DFT results

With HSE06, we obtain for the chlorine–boron complex (Cl_C–B_C) in 4H-silicon carbide (4H polytype, charge +1, spin 1/2, on the hexagonal site of C and the quasi-cubic site of C, about Cs symmetry, nucleus: Si with 4 C at 1.88 to 1.91 Å and 1 Si at 2.62 Å, 2.62 Å from the atom with the most spin, mean of 2 alike) a Voronoi spin population of the atom of 0.054 electrons, a net s-electron spin within the atom's projector augmented-wave sphere of 0.003 electrons, a PAW-sphere p spin population of the atom of 0.001 electrons and an atomic d spin population ρ_d (PAW sphere) of 0.014 electrons.

With PBEsol on HSE06 geometries, we obtain for the hydrogen–tungsten complex (H_i–W_Hf) in baddeleyite-type hafnia (charge 0, spin 1/2, about C1 symmetry, nucleus: Hf with 7 O at 2.04 to 2.25 Å, 3.31 Å from the atom with the most spin) a Voronoi spin population of the atom of 0.002 electrons.